DFT results

With r2SCAN+D3(BJ), we obtain for a neutral sulfur vacancy defect (VS) (site 5 of 6) in rhombohedral Cd$_5$Zn$_3$S$_6$Te$_2$ [R3m] (48-atom host supercell, chemical potentials taken from the elemental phases) (remark: doubtful: it includes the strain energy of another functional's geometry) an E$_{form}$ of 3.09 eV.
With PBEsol, we obtain for orthorhombic Ag$_3$VTe$_4$ [Pmn2$_1$] a calculated HOMO-LUMO energy gap ΔE$_{HL}$ of 0.056 eV.
With r²SCAN, we obtain for a (010) slab of orthorhombic BaVS$_3$ (barium vanadium sulfide) [Cmc2$_1$] (d$_{slab}$ = 5.7 Å) (remark: doubtful: this method may have relaxed the cell to another structure than the given one) a net magnetic moment μ of 0.20 μB/atom.
With r2SCAN+D3(BJ)-ATM, we obtain for tetragonal SrAu$_4$As$_2$ [P4$_2$/mnm] a density of states within about 0.4 eV of the Fermi energy of 0.255 states/eV per atom.
With PBEsol+D3, we obtain for rhombohedral NaLuPo$_2$ [R$\bar{3}$m] a calculated band-gap energy of 0.97 eV.
With DD-RSH-CAM, we obtain for Pt substituting for Si in In2Si2O7 [Fd-3m] (1 in 8) a calculated maximum gap around the Fermi energy of 4.884 eV and a calculated HOMO-LUMO energy gap ΔE$_{HL}$ of 4.884 eV.
Calculations on a (010) film of SrMg5In6 (about 7 Å thick ({110} on the underlying tetragonal axes)) with MGGAC yield a density of states within about 0.2 eV of the Fermi energy of 0.528 states/eV per atom.
With optPBE-vdW, we obtain for a neutral antimony self-interstitial (Sb$_{i}$) in triclinic Sn$_6$Sb$_2$TeSe$_3$ [P$\bar{1}$] (supercell size: 36 atoms) a density of states within about 0.4 eV of the Fermi energy of 0.347 states/eV per atom.